First-principles data

crystal, symmetry, system, method, remark, result
monoclinic gallium oxide, -, "complex formed by a Ca substitutional on Ga and a Fe substitutional on Ga (CaGa–FeGa), charge +1, spin 3/2, on the Ga site with 6 O at a mean 2.00 Å and the Ga site with 6 O at a mean 2.00 Å, about C1 symmetry, nucleus: O with 1 Fe at 1.83 Å and 2 Ga at 1.90 to 2.02 Å, 1.83 Å from the atom with the most spin", r2SCAN on HSE06 geometries, the ground state is unsure, ¹⁷O quadrupolar coupling constant CQ -5.52 MHz; ∫(ρ↑ − ρ↓) dV over the atom's Voronoi cell 0.092 electrons
theta-alumina, -, "complex formed by a Hf substitutional on Al and a Hf substitutional on Al (HfAl–HfAl), charge +1, spin 1/2, on the Al site with 6 O at a mean 1.93 Å and the Al site with 6 O at a mean 1.93 Å, about Cs symmetry, nucleus: O with 2 Al at 1.79 to 1.94 Å and 2 Hf at 2.15 to 2.16 Å, 2.15 Å from the atom with the most spin", r2SCAN on HSE06 geometries, -, ¹⁷O quadrupolar coupling constant CQ -1.69 MHz; ∫(ρ↑ − ρ↓) dV over the atom's Voronoi cell 0.066 electrons
m-hafnium oxide, -, "complex formed by a Ba substitutional on Hf and a N substitutional on O (BaHf–NO), charge +2, spin 1/2, on the O site with 3 Hf at a mean 2.08 Å, about C1 symmetry, nucleus: O with 1 N at 1.36 Å, 2 Hf at 2.15 to 2.27 Å and 1 Ba at 2.54 Å, 1.36 Å from the atom with the most spin", r2SCAN on HSE06 geometries, -, ¹⁷O quadrupolar coupling constant CQ -11.2 MHz; ∫(ρ↑ − ρ↓) dV over the atom's Voronoi cell 0.140 electrons
m-zirconia, -, "complex formed by a Sc substitutional on Zr and a Sc substitutional on Zr (ScZr–ScZr), charge -1, spin 1/2, about C1 symmetry, nucleus: O with 2 Sc at 2.15 to 2.19 Å and 1 Zr at 2.24 Å, with the most spin", r2SCAN on HSE06 geometries, this charge is never the stable one, ¹⁷O quadrupolar coupling constant CQ -13.8 MHz; ∫(ρ↑ − ρ↓) dV over the atom's Voronoi cell 0.786 electrons
zircon (ZrSiO4), -, "complex formed by a F substitutional on O and a P substitutional on Si (FO–PSi), charge -1, spin 1/2, about C1 symmetry, nucleus: O with 1 Si at 1.62 Å and 2 Zr at 2.21 to 2.24 Å, 5.65 Å from the atom with the most spin", DD-PBE0 on HSE06 geometries, "this charge is never the stable one; the sign means little, as η is near 1", ¹⁷O quadrupolar coupling constant CQ -2.85 MHz
HZO (HfZrO4), Pc, "complex formed by a Mg substitutional on Hf and a Sr substitutional on Hf (MgHf–SrHf), polar orthorhombic phase, Hf and Zr in alternate (001) planes, charge -1, spin 1/2, about C1 symmetry, nucleus: O with 2 Zr at 2.11 to 2.22 Å, 1 Hf at 2.18 Å, 1 Mg at 2.24 Å and 1 O at 2.40 Å, 3.14 Å from the atom with the most spin", DD-PBE0 on HSE06 geometries, "this charge is never the stable one; the sign means little, as η is near 1", ¹⁷O quadrupolar coupling constant CQ -1.15 MHz
hafnon (hafnium silicate), -, "complex formed by a P substitutional on Si and a vacancy on the Hf sublattice (PSi–VHf), charge 0, spin 1/2, about C1 symmetry, nucleus: O with 1 Si at 1.63 Å and 2 Hf at 2.10 to 2.33 Å, 2.76 Å from the atom with the most spin", r2SCAN on HSE06 geometries, "this charge is never the stable one; the sign means little, as η is near 1", ¹⁷O quadrupolar coupling constant CQ 2.67 MHz
rutile TiO2, P42/mnm, "Cr on Ti's site, charge -1, spin 3/2, about D2h symmetry, nucleus: O with 2 Ti at 1.91 Å and 1 Cr at 1.99 Å, 1.99 Å from the atom with the most spin, mean of 2 alike", r2SCAN on HSE06 geometries, -, ¹⁷O quadrupolar coupling constant CQ -2.10 MHz; ∫(ρ↑ − ρ↓) dV over the atom's Voronoi cell 0.012 electrons